Simulation summary

## gas-phase dissociation ZnMe(OSiMe3) → Zn(OSiMe3) + CH3
ωB97M-V//ωB97X-D3(BJ) results
remark: not checked against measurements
bond strength (BDE, 0 K): 3.31 eV

## dissociation of PtO3 into PtO2 and O in the gas phase
B2GP-PLYP-D3(BJ)//ωB97X-D3(BJ) results
remark: not checked against measurements
bond strength (BDE, 0 K): 2.06 eV

## the gas-phase dissociation MnH(CO)3 → MnH(CO)2 + CO
B2GP-PLYP-D3(BJ)//ωB97X-D3(BJ) results
remark: not checked against measurements; a ground state's spin is unsure; spin-contaminated
bond strength (BDE, 0 K): 1.34 eV

## gas-phase dissociation Co(EtCp)H → CoH + EtCp
ωB97M-V//ωB97X-D3(BJ) results
remark: not checked against measurements
bond strength (BDE, 0 K): 3.14 eV

## dissociation of MoHCl2 into MoHCl and Cl in the gas phase
B2GP-PLYP-D3(BJ)//ωB97X-D3(BJ) results
remark: not checked against measurements
bond strength (BDE, 0 K): 3.97 eV

## the gas-phase dissociation AlCl(OtBu) → AlCl + OtBu
B2GP-PLYP-D3(BJ)//ωB97X-D3(BJ) results
remark: not checked against measurements
bond strength (BDE, 0 K): 3.01 eV

## the gas-phase dissociation Sb(OH)3 → Sb(OH)2 + OH
CCSD(T)//ωB97X-D3(BJ) results
remark: not checked against measurements
bond strength (BDE, 0 K): 3.92 eV

## the gas-phase dissociation BCl(NMe3) → BCl + NMe3
B2GP-PLYP-D3(BJ)//ωB97X-D3(BJ) results
remark: not checked against measurements
bond strength (BDE, 0 K): 0.55 eV

## the gas-phase dissociation SiClBr3 → SiClBr2 + Br
PBE0-D3(BJ)//ωB97X-D3(BJ) results
remark: not checked against measurements
bond strength (BDE, 0 K): 3.73 eV

## gas-phase dissociation SnH3Me → SnH2Me + H
r2SCAN-D4//ωB97X-D3(BJ) results
remark: not checked against measurements
bond strength (BDE, 0 K): 3.12 eV

## dissociation of RuOF into RuO and F in the gas phase
ωB97M-V//ωB97X-D3(BJ) results
remark: not checked against measurements; a ground state's spin is unsure
bond strength (BDE, 0 K): 4.80 eV

## gas-phase dissociation Nb(NEt2)2 → Nb(NEt2) + NEt2
ωB97M-V//ωB97X-D3(BJ) results
remark: not checked against measurements
bond strength (BDE, 0 K): 3.67 eV

## gas-phase dissociation SiMeBr → SiBr + CH3
r2SCAN-D4//ωB97X-D3(BJ) results
remark: not checked against measurements
bond strength (BDE, 0 K): 2.85 eV

## gas-phase dissociation MoCl3(OEt) → MoCl3 + OEt
PBE0-D3(BJ)//ωB97X-D3(BJ) results
remark: not checked against measurements; a structure keeps a stray imaginary mode
bond strength (BDE, 0 K): 3.19 eV

## dissociation of MoF2Cl2 into MoFCl2 and F in the gas phase
PBE0-D3(BJ)//ωB97X-D3(BJ) results
remark: not checked against measurements
bond strength (BDE, 0 K): 4.53 eV

## cleavage of the SnH2–PH3 bond in gas-phase SnH2(PH3)
ωB97M-V//ωB97X-D3(BJ) results
remark: not checked against measurements
bond strength (BDE, 0 K): 0.56 eV

## the gas-phase dissociation MoCl2Br3 → MoCl2Br2 + Br
PBE0-D3(BJ)//ωB97X-D3(BJ) results
remark: not checked against measurements
bond strength (BDE, 0 K): 1.26 eV

## gas-phase dissociation Ni(vtms)(CO)2 → Ni(vtms)(CO) + CO, vtms: vinyltrimethylsilane
B2GP-PLYP-D3(BJ)//ωB97X-D3(BJ) results
remark: not checked against measurements
bond strength (BDE, 0 K): 1.75 eV

## the gas-phase dissociation GeH3Me → GeH2Me + H
r2SCAN-D4//ωB97X-D3(BJ) results
remark: not checked against measurements
bond strength (BDE, 0 K): 3.48 eV

## gas-phase dissociation ZnMeCl → ZnMe + Cl
CCSD(T)//ωB97X-D3(BJ) results
remark: not checked against measurements
bond strength (BDE, 0 K): 4.75 eV

## gas-phase monomerization of [InH3]2
B2GP-PLYP-D3(BJ)//ωB97X-D3(BJ) results
remark: not checked against measurements
bond strength (BDE, 0 K): 1.02 eV

## dissociation of CoOF2 into CoF2 and O in the gas phase
PBE0-D3(BJ)//ωB97X-D3(BJ) results
remark: not checked against measurements
bond strength (BDE, 0 K): 1.68 eV

## dissociation of WOBr2 into WOBr and Br in the gas phase
CCSD(T)//ωB97X-D3(BJ) results
remark: not checked against measurements; some of this molecule's thresholds have a large triples correction; a ground state's spin is unsure
bond strength (BDE, 0 K): 3.97 eV

## gas-phase dissociation SiH2(NHtBu)2 → SiH2(NHtBu) + NHtBu
ωB97M-V//ωB97X-D3(BJ) results
remark: not checked against measurements
bond strength (BDE, 0 K): 4.36 eV

## dissociation of HfF2(OH) into HfF(OH) and F in the gas phase
r2SCAN-D4//ωB97X-D3(BJ) results
remark: not checked against measurements
bond strength (BDE, 0 K): 6.95 eV

## the gas-phase dissociation Sb(SH)3 → Sb(SH)2 + SH
ωB97M-V//ωB97X-D3(BJ) results
remark: not checked against measurements
bond strength (BDE, 0 K): 2.51 eV

## the gas-phase dissociation SeH(NHMe) → Se(NHMe) + H
CCSD(T)//ωB97X-D3(BJ) results
remark: not checked against measurements
bond strength (BDE, 0 K): 2.80 eV

## the gas-phase dissociation WO2(OH) → WO(OH) + O
ωB97M-V//ωB97X-D3(BJ) results
remark: not checked against measurements
bond strength (BDE, 0 K): 7.11 eV

## cleavage of the Mo(CO)2(PF3)–CO bond in gas-phase Mo(CO)3(PF3)
B2GP-PLYP-D3(BJ)//ωB97X-D3(BJ) results
remark: not checked against measurements
bond strength (BDE, 0 K): 1.64 eV

## gas-phase dissociation Ni(MeCp)(allyl) → Ni(allyl) + MeCp
r2SCAN-D4//ωB97X-D3(BJ) results
remark: not checked against measurements
bond strength (BDE, 0 K): 4.14 eV

## dissociation of gaseous Sr(O2CH) into Sr and O2CH
CCSD(T)//ωB97X-D3(BJ) results
remark: not checked against measurements
bond strength (BDE, 0 K): 4.79 eV

## gas-phase dissociation Hf(MeCp)2Me(OMe) → Hf(MeCp)2(OMe) + CH3
B2GP-PLYP-D3(BJ)//ωB97X-D3(BJ) results
remark: not checked against measurements
bond strength (BDE, 0 K): 2.81 eV